Within PET-OMat-S (machine-learned potential), MgCu2SiSe4 (Pmn21) (+4.5% shear strain between [010] and [100]) is found to have an energy relative to the unstrained structure of 3.038 meV per atom and a shear stress σs of 0.958 GPa.
ceria (CeO2) (Fm-3m) (+1.5% uniaxial strain along [001], other dimensions held) was studied in revTPSS, where its energy relative to the unstrained structure equals 2.907 meV per atom and its uniaxial tensile stress (negative in compression) equals 5.040 GPa.
L12 ZrPt3 (Pm-3m) (-1.5% biaxial strain in the (001) plane) was studied in EAM (force field), where its energy relative to the unstrained structure equals 0.126 meV per atom and its mean in-plane stress (negative in compression) equals -0.226 GPa.
Bi2LaO4Br (P4/mmm, tetragonal) (+0.8% uniaxial strain along [100]) was studied in r2SCAN, where its energy relative to the unstrained structure equals 0.434 meV per atom and its uniaxial tensile stress (negative in compression) equals 0.937 GPa.